Calculated properties

According to PET-OMat-S (machine-learned potential), Cd₂Hg₄Se₃Te₃ (P3m1) has a volume of 34 Å³/atom.
At the r2SCAN+rVV10 level, tin monosulfide (P2₁/m) (-1% biaxial strain in the (001) plane) shows an energy relative to the unstrained cell of 1.379 meV/atom and a mean in-plane stress, positive in tension of -0.882 GPa.